DFT results

- delta-Al3Ni2, neutral antisite Ni on the Al sublattice (6-fold site), 30-atom supercell: DFT (PBE) mean outward NN displacement Δr around the defect 0.022 Å, maximum atomic displacement in the host lattice 0.104 Å
- NaLiO (P6_3/mmc), neutral vacancy on the Na sublattice, 24-atom supercell: DFT (PBE) mean outward NN displacement Δr around the defect -0.088 Å, maximum atomic displacement in the host lattice 0.258 Å
- TaNbC (P3m1), neutral vacancy on the Nb sublattice, 27-atom supercell: DFT (PBE) mean outward NN displacement Δr around the defect 0.080 Å, maximum atomic displacement in the host lattice 0.080 Å
- Sb2Te3 (R-3m), neutral antisite Te on the Sb sublattice, 35-atom supercell: PBE+D3(BJ) mean outward NN displacement Δr around the defect 0.029 Å, maximum atomic displacement in the host lattice 0.057 Å
- HfTiGe2O8 (Immm), neutral vacancy on the O sublattice (next to 1 Ge, 1 Hf and 1 Ti), 36-atom supercell: r2SCAN meta-GGA mean outward NN displacement Δr around the defect -0.125 Å, maximum atomic displacement in the host lattice 0.631 Å
- Si5Ge7N16 (P1), neutral vacancy on the N sublattice (site 16 of 16), 28-atom supercell: DFT (PBE) mean outward NN displacement Δr around the defect -0.080 Å, maximum atomic displacement in the host lattice 0.216 Å
- MgZnO2 (P4/mmm), neutral vacancy on the O sublattice (next to 2 Mg and 4 Zn), 32-atom simulation cell, +3% equibiaxial strain parallel to (001): DFT (PBE) mean outward NN displacement Δr around the defect -0.060 Å, maximum atomic displacement in the host lattice 0.492 Å
- WMoB (P3m1), neutral W-on-Mo antisite, 27-atom cell: DFT (PBEsol) mean outward NN displacement Δr around the defect 0.003 Å, maximum atomic displacement in the host lattice 0.003 Å